Calculated properties

Within r²SCAN+rVV10, the reaction Mg(C5H5)2(g) + NH2* → NH(MgC5H5)* + C5H6(g) (exchange with a surface group; the two bonds swap partners) at a surface Ga atom on GaN(0001) with co-adsorbed H on surrounding sites (3/4 ML H, with an H-terminated Ga neighbour, 1.05 nm² supercell) (remark: the surface rearranged as it relaxed) is found to have a product-state bond length of the newly formed Mg–N bond of 2.01 Å.
The reaction N-H* + MgCp2 → N-Mg(C5H5)* + CpH (first ligand exchange) on β-Si₃N₄(0001) with mixed NH₂ (6.0 per nm²) and NH (6.0 per nm²) termination (1.50 nm² supercell) was studied in r²SCAN+rVV10, where its product-state bond length of the newly formed Mg–N bond equals 2.01 Å.